Task: estimate the DD-PBE0 on HSE06 geometries result for germanium incorporated on the indium sublattice neighboring zinc incorporated on the indium sublattice in bixbyite indium oxide (charge +1, spin 1/2, on the In site with 6 O at a mean 2.18 Å and the In site with 6 O at a mean 2.19 Å, about C1 symmetry, nucleus: In with 6 O at 2.11 to 2.43 Å, 2.43 Å from the atom with the most spin) (remark: a lower, rearranged state exists; the isotropic part lacks core polarization).
Answer: isotropic part of the ¹¹⁵In hyperfine interaction -206 MHz and ¹¹⁵In anisotropic HF coupling A$_{aniso}$ (A∥ = A$_{iso}$ + 2A_aniso) 2.42 MHz